Computed values

rev-vdW-DF2 predicts that SiH3 on Si-terminated C54 TiSi2(111) with 6.6 preadsorbed I atoms per nm² (in-plane cell area 1.36 nm²) (remark: the surface itself rearranges) has a q_Bader(ads) of -0.04 e, a ΔΦ (after minus before adsorption) of 0.02 eV and a largest harmonic frequency of the adsorbed species of 2159 cm-1. rev-vdW-DF2 predicts that SiHF2 adsorbed on silicon-terminated ZrSi2(021) (lattice axes c < a < b) has a q_Bader(ads) of -0.44 e, a ΔΦ_ads at an area of 0.92 nm² per adsorbate of 0.23 eV and a largest harmonic frequency of the adsorbed species of 1769 cm-1. rev-vdW-DF2 gives C adatom on Co/Si-terminated CoSi(100) pre-dosed with CO at 3.4 nm⁻² (in-plane cell area 1.17 nm²) (remark: the surface itself rearranges) a q_Bader(ads) of -1.88 e, a ΔΦ (after minus before adsorption) of -0.02 eV and a largest harmonic frequency of the adsorbed species of 861 cm-1. rev-vdW-DF2 gives Ru(C6H6)(tmm) adsorbed on Ru(0001) precovered with 10.1 H per nm² (1.59 nm² cell, tmm: trimethylenemethane) (remark: the search may have missed a lower arrangement of the layer) a q_Bader(ads) of -0.14 e, a ΔΦ (after minus before adsorption) of -0.82 eV and a largest harmonic frequency of the adsorbed species of 3116 cm-1. r²SCAN+rVV10 predicts that SiH2I2 on 1 ML H-capped Si(110) (one H atop each top Si) (non-dissociative adsorption, θ = 0.80 nm⁻²) has a total Bader charge summed over the adsorbate atoms, net of nuclear charge of 0.02 e and an adsorption-induced vacuum level shift of -0.04 eV. r²SCAN+rVV10 gives adsorbed CH4 on graphite(0001) (non-dissociative adsorption, θ = 0.77 nm⁻²) a total Bader charge summed over the adsorbate atoms, net of nuclear charge of 0.00 e and a change in surface work function due to the adsorbate of -0.01 eV. rev-vdW-DF2 gives SiH3N(CH3)2 adsorbed on the silicon-terminated (112) face of tetragonal WSi2 already covered with 8.0 chlorine atoms per square nanometer (in-plane cell area 1.24 nm²) (remark: the surface itself rearranges; the layer has a lower arrangement that the search missed; may include a further rebuilding of the surface) a q_Bader(ads) of 0.18 e, a ΔΦ (after minus before adsorption) of -0.57 eV and a largest harmonic frequency of the adsorbed species of 3025 cm-1. rev-vdW-DF2 predicts that the SiI adsorbate on the silicon-terminated (10-12) face of TaSi2 already covered by 15.7 additional silicon atoms per square nanometer (in-plane cell area 1.53 nm²) (remark: the surface itself rearranges; the layer rearranges into a lower form than its reference; the layer is metastable) has a q_Bader(ads) of -0.07 e, a ΔΦ (after minus before adsorption) of 0.07 eV and a largest harmonic frequency of the adsorbed species of 387 cm-1. rev-vdW-DF2 predicts that MoBr4 on Mo(110) with 3.6 preadsorbed C2H5 per nm² (in-plane cell area 1.12 nm²) (remark: an adsorbed state may be short-lived) has a q_Bader(ads) of -1.43 e, a ΔΦ (after minus before adsorption) of 1.15 eV and a largest harmonic frequency of the adsorbed species of 234 cm-1. rev-vdW-DF2 predicts that HI on Ni/Si-terminated NiSi(111) with 13.0 preadsorbed O atoms/nm² (in-plane cell area 1.16 nm²) (remark: the surface itself rearranges; the layer rearranges into a lower form than its reference; the layer has a lower arrangement that the search missed; may include a further rebuilding of the surface) has a q_Bader(ads) of 0.18 e, a ΔΦ (after minus before adsorption) of -0.53 eV and a largest harmonic frequency of the adsorbed species of 2149 cm-1. rev-vdW-DF2 predicts that Nb(CH3) adsorbed on Si-terminated NbSi2(10-12) precovered with 9.8 Si per nm² (1.53 nm² cell) has a q_Bader(ads) of 0.72 e, a ΔΦ (after minus before adsorption) of -0.07 eV and a largest harmonic frequency of the adsorbed species of 3033 cm-1. rev-vdW-DF2 gives Al(N(CH3)2)Cl adsorbed on Al/Ru-terminated RuAl(110) a q_Bader(ads) of 0.55 e, a ΔΦ_ads at an area of 1.01 nm² per adsorbate of 0.01 eV and a largest harmonic frequency of the adsorbed species of 2986 cm-1. rev-vdW-DF2 predicts that Rh(CH2CHCH2)(CO)2 on Rh(211) with 7.5 preadsorbed NH per nm² (in-plane cell area 1.07 nm²) (remark: the layer rearranges into a higher form than its reference, and a lower one may exist) has a q_Bader(ads) of -0.52 e, a ΔΦ (after minus before adsorption) of 0.54 eV and a largest harmonic frequency of the adsorbed species of 3038 cm-1. rev-vdW-DF2 predicts that the cyclo-CH2CH2CHCHCH adsorption structure on Ir(100) has a q_Bader(ads) of -0.10 e, a ΔΦ_ads at an area of 1.19 nm² per adsorbate of -0.89 eV and a largest harmonic frequency of the adsorbed species of 2997 cm-1. rev-vdW-DF2 gives NiCp(NO) adsorbed on Ni-terminated δ-Ni2Si(100) (axes b < a < c) precovered with 5.7 CH3 per nm² (in-plane cell area 1.05 nm²) (remark: the layer rearranges into a higher form than its reference, and a lower one may exist) a q_Bader(ads) of -0.33 e, a ΔΦ (after minus before adsorption) of 0.47 eV and a largest harmonic frequency of the adsorbed species of 3149 cm-1. r²SCAN+rVV10 gives GeCl4 adsorbed on the clean m-HfO2(-111) surface (non-dissociative adsorption, θ = 0.76 nm⁻²) (remark: at best metastable, as a reacted form is lower in r2SCAN+rVV10) a total Bader charge summed over the adsorbate atoms, net of nuclear charge of -0.16 e and an adsorption-induced vacuum level shift of 0.47 eV.